First-principles data

CsLiMgTe2 in C2/m
functional: MACE-MPA-0 (machine-learned potential)
B0: 19 GPa

Co2GaZn in Fm-3m
functional: PET-OMat-S (machine-learned potential)
lowest optical-branch frequency at the BZ center (negative for an imaginary mode): 198.9 cm-1

As2STe2 in R-3m, at 2 GPa
functional: rev-vdW-DF2
lowest optical-branch frequency at the BZ center (negative for an imaginary mode): 54.26 cm-1
average κL at 300 K: 2.357 W/(m·K)
κ_lat ⊥ c at 300 K: 2.933 W/(m·K)
mean phonon thermal conductivity κph at 300 K, excluding phonon-isotope scattering: 2.367 W/(m·K)

Al8Au3Ni in Pm-3m
functional: PET-OMat-S (machine-learned potential)
polycrystalline longitudinal sound velocity: 4.668 km/s
aggregate shear-wave velocity VS: 2.032 km/s
elastic-constant Debye temperature TD: 262.2 K

Al3In4P7 in R3m
functional: PBEsol
lowest optical-branch frequency at the BZ center (negative for an imaginary mode): 33.33 cm-1

In2O8SbW in Cmmm
functional: PBEsol
E_form: -1.74 eV atom⁻¹

NiPtAl2 in P4/mmm, -1.6% uniaxial strain along [001]
functional: rVV10
remark: without LO-TO splitting
highest Γ-point phonon frequency: 322 cm-1

Cs2HgSnS4 in C2
functional: r2SCAN
me*: 0.43 m0